DFT results

Formula; Symmetry; Case; Theory; Remark; Result
amorphous Ga-Zn oxide (Ga:Zn = 5:1); -; "Zn atom (neighbours O at 1.95, 1.95 and 1.97 Å; H at 1.61 Å; nearest metal Ga at 2.89 Å; 1.61 Å from the defect) at interstitial H (charge -1; as H on metal; nearest metals Zn at 1.6 Å, Ga at 1.7 Å, Ga at 3.0 Å, Ga at 3.1 Å and Ga at 3.6 Å)"; r2SCAN meta-GGA; "such values missed their lab check; a learned potential made the glass; usually not the lowest form at this charge"; "⁶⁷Zn quadrupolar coupling constant C_Q -14.2 MHz; η_Q 0.79"
amorphous gallium zinc oxide with an atomic Ga:Zn ratio of 1:5; -; "O atom (bonded to 4 Zn; 3.50 Å from the defect) at interstitial H (charge -1; as a hydroxyl; nearest metals Zn at 2.3 Å, Zn at 2.5 Å, Zn at 2.8 Å, Zn at 3.0 Å and Zn at 3.4 Å)"; r2SCAN meta-GGA; "such values missed their lab check; a learned potential made the glass; metals trap two of the electrons, and in HSE06 such forms are almost never as stable as charge +1; includes a lasting rearrangement of the glass"; "NQCC C_Q for ¹⁷O 3.72 MHz; η_Q 0.38"
wurtzite AlN with P on 4.17% of the anion sites; -; stress-free, Al48P2N46 cell, lowest unconstrained path found for polarization reversal in 48 formula units; DFT (PBEsol); not checked against measurements; transition-state energy for polarization switching, relative to the initial polar state 91.4 meV per formula unit
uncovered Cu(111) substrate; -; one impact of a neutral 50 eV Ar atom, incident along the normal, on a line that passes 1.39 Å from Cu at the top and 1.43 Å from Cu at the top, slab at 0 K; r2SCAN molecular dynamics; one trajectory, not a mean; "max. Ar depth relative to the highest host atom (positive below, negative above) 0.85 Å; shortest distance reached between the projectile and any copper atom 1.45 Å; maximum recoil energy E_r,max of Cu slab atoms 15.16 eV"
dinickel silicide; Pnma; point defect La_Si; optB86b-vdW on r2SCAN geometries; not checked against measurements; heat of solution of lanthanum (references: bulk La and bulk Si) 3.13 eV
Ia-3 In₂O₃ with 9.5×10²⁰ Te atoms/cm³ occupying 3.12% of the In positions; -; periodic array of neutral dopants, site beside 6 O, at the undoped r2SCAN lattice, site symmetry 3, no spin-orbit coupling; TASK on r2SCAN geometries; "not checked against measurements; another form is close in energy, and other methods may prefer it"; "zone-folding-corrected Fermi velocity ratio v_F(doped)/v_F(undoped band) 0.92; Fermi-surface spectral weight of the unfolded band 87 %; contribution of tellurium orbitals to the band on the Fermi surface (FS) 2.7 %; contribution of the replaced host atom to the band at the Fermi surface before doping 1.7 %"
baddeleyite-type hafnium oxide; -; nearest-neighbor N_O–Sn_Hf pair, charge 0, spin 1/2, on the O site with 3 Hf at a mean 2.08 Å, about C1 symmetry, nucleus: Hf with 6 O at 2.03 to 2.23 Å and 1 N at 2.16 Å, 2.16 Å from the atom with the most spin; HSE06 hybrid DFT; "this charge is never the stable one; the isotropic part lacks core polarization"; "isotropic component of the ¹⁷⁷Hf hyperfine tensor -23.9 MHz; axial part (A∥ − A_iso)/2 of the ¹⁷⁷Hf hyperfine tensor -0.95 MHz"
tantalum phosphide; I4₁md; freestanding 1.7-nm-diameter nanowire oriented along the [100] direction, 48 atoms per repeat, as Ta24P24, 300 K, current along the wire; PBEsol on rescaled r2SCAN geometries; "not checked against measurements; another spin state competes"; "ballistic Landauer conductance at μ − E_F = -0.2 eV 5.33 G₀; ballistic Landauer conductance at μ − E_F = -0.1 eV 5.15 G₀; ballistic Landauer conductance at μ − E_F = +0.1 eV 7.25 G₀; ballistic Landauer conductance at μ − E_F = +0.2 eV 6.92 G₀"
OH-terminated α-cristobalite SiO₂(101) with 4.9 single Si-OH groups per nm²; -; "loss peak (mostly the O-H stretch of weakly hydrogen-bonded OH bonded to Si; the lower in wavenumber of 2 such) in the infrared difference spectrum (after less before, reacting groups only, field normal to the surface, 20 cm-1 line width) of the step O-H* + SiMe3(NC4H8) → O-SiMe2(NC4H8)* + CH4, 1.6 nm² cell"; r2SCAN+rVV10; "such values missed their lab check in r2SCAN+rVV10; the product may have lower forms"; vibrational frequency in the harmonic approximation 3696 1/cm
bare (111)-oriented Ir; -; "band of the rock of CH3 bonded to N (the 2nd highest in wavenumber of 3 such; one mode per cell) at the reacting site after the step SiMe3* → SiMe2* + Me* (earlier: SiMe3(NMe2) dissociates at its bond to NMe2), 1.0 nm² cell"; r2SCAN+rVV10; "such values missed their lab check in r2SCAN+rVV10; the product may have lower forms"; "vibrational frequency in the harmonic approximation 1125 1/cm; ω_harm (D in place of H) 921 1/cm"
amorphous In-Ga oxide (In:Ga = 1:1); -; "In atom (bonded to 5 O; 3.79 Å from the defect) at interstitial H (charge -1; as H on metal; nearest metals Ga at 1.5 Å, Ga at 1.7 Å, Ga at 2.9 Å, In at 3.0 Å and In at 3.3 Å)"; r2SCAN meta-GGA; "such values missed their lab check, which had only other elements; a learned potential made the glass; usually not the lowest form at this charge"; "C_Q(¹¹⁵In) 160 MHz; η_Q 0.33"
interstitial C at the Σ7 (321)[-111] symmetric tilt grain boundary in bcc W; -; one C atom per 0.38 nm² of boundary, pulled along its normal at 0 K with the lateral lattice held, 60-site bicrystal 5.5 Å across at its narrowest with boundaries 13 Å apart, strain counted from the clean bicrystal's length, tension positive; RPBE; -; "normal stress at 0% strain -2.4 GPa; normal stress at 3% strain 9.3 GPa; normal stress at 6% strain 18.4 GPa; normal stress at 9% strain 25.7 GPa"
the reaction N2H4* → 2 NH2* on Ru(10-15) precovered with 5.9 C2H5 per nm²; -; 1.35 nm² cell; RPBE//rev-vdW-DF2; "not checked against measurements; the layer has a lower arrangement that the search missed; the search may have missed a lower arrangement of the layer"; energy of reaction with all species adsorbed separately -1.88 eV
4H-SiC; P63mc; W on Si's site, 4H polytype, quasi-cubic (k) Si site, charge +2; PBEsol (partly with r2SCAN force constants) + T-matrix; "not checked against measurements; the defect's scattering is probably a little low; a charged defect's resonance can depend on the cell's size; from a small supercell, whose images affect the defect strongly"; lowest resonant phonon-scattering frequency, sharp or broad, from the scattering phase shifts 3.5 THz
HfZrO4; Pc; Al on Zr's site next to Ta on Hf's site, polar orthorhombic phase, Hf and Zr in alternate (001) planes, charge 0, atom: Al with 6 O at 1.90 to 2.10 Å, part of the defect; HSE06 ΔSCF on r2SCAN geometries; such values missed their lab check, which had only other elements; Al 2p XPS chemical shift vs. Al on the Hf site (q = -1) 0.05 eV
extra Sc atom in organosilicate glass (SiCOH) with one methyl group to three Si; -; charge +2, Fermi level at mid-gap, mean over cells' lowest sites; HSE06 on r2SCAN geometries; "not checked against measurements; the glass is a bond-switching model"; solution energy (atomic Sc reference) -3.43 eV